Q: What does DFT (PBEsol) give for a (11-20) slab of CsPrS2 [R-3m] (4.2 Å thin film)?
A: The surface energy is 0.47 J/m2.

Q: What does DFT (PBEsol) give for sulfur replacing selenium (site 1 of 2) in Pd3CuSe6 [R3] (substitution level 1/24)?
A: The energy of substitution is 0.02 eV.

Q: What does vdW-DF-C09 give for Pd2NiSn [P4/mmm] (remark: doubtful: the average over energy may be far from the value at the Fermi level itself, and can even change the other way)?
A: The mean density of states in a window of roughly ±0.4 eV centred on E_F is 0.649 states/eV per atom.

Task: estimate the HSE06 hybrid DFT result for a neutral tellurium antisite on the silver site in RbAg3Te2 [P-3m1] (36-atom supercell).
Answer: theoretical largest spacing between adjacent energy levels near the Fermi level 1.979 eV, theoretical gap between the highest occupied and lowest unoccupied levels 0.000 eV, cell spin magnetic moment 1 Bohr magnetons and maximum site-projected spin moment 0.279 Bohr magnetons

Task: estimate the DFT (PBEsol) result for silver replacing indium in Mg6PtIn2 [P31m] (substitution level 1/12).
Answer: energy of substitution -0.03 eV

Task: estimate the r2SCAN meta-GGA result for carbon replacing boron in Pd7B3 [P63mc] (substitution level 1/12).
Answer: mean density of states in a window of roughly ±0.4 eV centred on E_F 0.330 states/eV per atom

Task: estimate the r2SCAN meta-GGA result for yttrium replacing barium in BaPtGa2 [R-3m] (substitution level 1/8).
Answer: unit-cell parameter a 4.290 angstrom, unit-cell parameter c 17.75 angstrom, average distance from the dopant site to its 20 nearest neighbors 3.768 angstrom and ΔV/V (per-atom volumes) -2.412 %

Q: What does r2SCAN meta-GGA give for Al5P2As2Sb [Cm]?
A: The unit-cell parameter a is 13.34 angstrom, the cell length b is 4.025 angstrom and the unit-cell parameter c is 9.864 angstrom.

Q: What does MACE-MPA-0 (machine-learned potential) give for a (100) slab of FePt4Ni4 [I4/mmm] (7.8 Å thin film)?
A: The surface energy is 2.25 J/m2.

Task: estimate the MS1 result for a 2D sheet of CuF3.
Answer: conduction band minimum below the vacuum level 8.18 eV

Task: estimate the r2SCAN meta-GGA result for a (100) film of Ta3Mo (about 9 Å thick ({110} on the underlying cubic axes), with Cr for the outermost Mo).
Answer: mean density of states in a window of roughly ±0.2 eV centred on E_F 1.008 states/eV per atom

Q: What does HSE06 hybrid DFT give for a neutral Mn vacancy in MnCoP6 [C2/m] (32-atom cell, from the pure elements) (remark: doubtful: it includes the strain energy of another functional's geometry)?
A: The E_form is 3.12 eV.